Ag1 Pd5 Te1 in P4/mmm, #123
functional: PET-OMat-S (machine-learned potential)
bulk modulus: 126 GPa

HgCd2S2Se in I-4m2
functional: DFT (PBEsol)
bulk modulus: 58 GPa

Co1 Hf3 Ru2 in P4/mmm, #123
functional: DFT (PBEsol)
bulk modulus: 200 GPa

Hg3ZnSTe3 in R3m
functional: DFT (PBEsol)
bulk modulus: 45 GPa

C2 Hf1 Si1 in P6$_3$mc, #186
functional: DFT (r2SCAN)
bulk modulus: 175 GPa

C2 In2 Ta1 V3 in P3m1, #156
functional: DFT (PBEsol)
bulk modulus: 173 GPa

Hf5 Ni3 in P4/mmm, #123
functional: DFT (r2SCAN)
bulk modulus: 143 GPa

ordered ZrZnAl$_{0.5}$In$_{1.5}$ in Fmmm, #69
functional: DFT (PBEsol)
bulk modulus: 101 GPa